Simulation summary

| compound | system | functional | remark | result |
|---|---|---|---|---|
| clean (1̄11)-oriented monoclinic HfO₂ surface | surface Hf atom (bonded to 6 O, and to N of the adsorbate; 0.8 Å below the adsorbate-free surface's top heavy atom; one of 2 alike) beside intact adsorbed ZrCp(NMe2)3, coverage 0.76 per nm² | PBEsol ΔSCF on r²SCAN+rVV10 geometries | its lab check passed, but had no case like this; less sure for a transition metal in a compound | Hf 4f7/2 binding energy shift relative to the substrate peak -0.22 eV |
| cluster of 6 Re atoms on α-cristobalite SiO₂(101) with 4.9 surface F per nm² | lowest form found, unreacted with the surface | GGA-PBEsol | the same calculation in r2SCAN+rVV10 missed its lab check; rests on an intact structure that is metastable against reacting with the surface | per-atom dissociation energy of the supported cluster into isolated adatoms 4.99 eV; ΔE per atom relative to bulk metal 3.74 eV; Eb = (E_slab + n E_atom − E_cluster/slab)/n 5.05 eV; dissociation energy into adsorbed 3-atom and 3-atom clusters 11.07 eV |